First-principles data

crystal; space group; system; lab value; theory; remark; work function [eV]
Ag; Fm-3m; (001) surface, 12.2 Å film; work function = 4.64 eV (fcc, single crystal, (001) face); PBEsol; -; 4.36
In (indium); -; (001)-cut slab, ≈9 Å thick, In → Au substitution at the outermost In sites; -; PBE; -; 4.19
(100) D022 TaPd3 surface; -; slab thickness = 5.9 Å; -; PBE; -; 4.57
rock-salt VC; Fm-3m; (001) surface, 6.2 Å film; VC (Fm-3m): work function = 3.85 eV (298 K); r2SCAN; -; 4.06
(100) MoCoSi surface; Pnma; slab thickness = 12.1 Å; -; revPBE; -; 4.68
AuAl; -; (001) film, about 12 Å thick, with Cd for the outermost Al; -; PBEsol; -; 3.96
fluorite-type PtAl2; Fm-3m; (111) surface, 6.8 Å film; -; PBEsol; -; 4.15
ReMoS2Se2; C2/m; nanosheet, 1 layer thick; -; PBE+D3(BJ); doubtful; 4.07
ZrTaSe4; -; nanosheet; -; PBE; -; 4.88
Fe2B (diiron boride); I4/mcm; (101) surface, slab thickness = 6.3 Å; Fe2B (I4/mcm): work function = 3.3 eV; LDA; -; 4.81
Hf2Ge; -; (101) film, about 8 Å thick; -; PBE; -; 3.55
LaSe (lanthanum monoselenide); -; (110)-cut slab, ≈8 Å thick, La → Lu substitution at the outermost La sites; -; PBEsol; -; 3.39
HfZrSe2Te2; P2/m; sheet, 1 layer; -; PBEsol; -; 4.98
(010) HfWCo2Si2 surface; Pmc21; slab thickness = 21.2 Å; -; PBE; -; 3.85
PtSe2 (platinum diselenide); -; bismuth atom occupying a platinum lattice site in a sheet, with 14.3% bismuth; -; LDA; -; 5.26
(100) LaOs2Si2 surface; I4/mmm; slab thickness = 6.3 Å; -; PBEsol; -; 4.17
(001) Hf5CN4 surface; I4/m; slab thickness = 9.1 Å; -; PBE; -; 2.35
TiSnSSe3; Cm; nanosheet, 1 layer thick; -; optB86b-vdW; -; 5.83
(010) WGeSi surface; Cmcm; slab thickness = 4.0 Å; -; r2SCAN; -; 4.45
(11-20) trigonal barium disilicide surface; P-3m1; slab thickness = 10.2 Å; -; PBE; -; 3.04
(110) niobium iron antimonide half-Heusler surface; -; slab thickness = 8.3 Å; -; r2SCAN; -; 4.16
(001) W4GaS8 surface; F-43m; slab thickness = 4.9 Å; -; PBEsol; -; 4.37
(110) CuGaAl surface; F-43m; slab thickness = 12.2 Å; -; LDA; -; 4.73
Hf2CrN3; P-3m1; (10-10) surface, 8.2 Å film; -; PBE; -; 3.78
(10-10) hcp ruthenium surface; -; slab thickness = 11.6 Å; work function = 4.6 eV (single crystal, (10-10) face, recommended from several methods); AM05; -; 4.56
(11-20) LiNiOS surface; R3m; slab thickness = 9.1 Å; -; PBE; -; 4.47
(010) ZrNb2CN2 surface; Immm; slab thickness = 4.5 Å; -; r2SCAN; -; 2.80
(111) Pt3Al surface; Pm-3m; slab thickness = 8.9 Å; -; PBE; -; 5.11
Ir2Co; Immm; (100) surface, 4.0 Å film; -; PBE; -; 4.72
MoN; P63/mmc; (10-10) surface, 4.9 Å film; MoN (phase not stated): work function = 5.33 eV (capacitor top electrode material); BLYP; -; 4.02
(100) Ga4AlAs5 surface; I-4; slab thickness = 4.5 Å; -; PBEsol; -; 4.71
(100) La3Sn7 surface; Cmmm; slab thickness = 9.1 Å; -; r2SCAN; -; 3.65